Computed values

O vacancy with 2 La in place of 2 Hf beside it near the interface of monoclinic HfO2(001) on amorphous SiO2, d = 0.7 Å from interface 1 into m-HfO2 by HISS (remark: one site in one model; a hybrid's energy for a metal is a doubtful reference; not checked against measurements) -> passivation reaction energy (negative if exothermic) exchanging atoms with double hcp La and hcp Hf (Fermi level at mid-gap of monoclinic HfO2) 0.30 eV
V_O with 2 La replacing 2 adjacent Hf near the a-HfO2/a-InGaZnO4 interface, 0.0 Å from interface 1 on the amorphous HfO2 side by HSE06 hybrid DFT (remark: one site in one model; includes a wider rearrangement of the stack; a lower structure may be missing; a hybrid's energy for a metal is a doubtful reference; not checked against measurements) -> passivation reaction energy (negative if exothermic) exchanging atoms with double hcp La and hcp Hf (Fermi level at mid-gap of amorphous InGaZnO4) 4.02 eV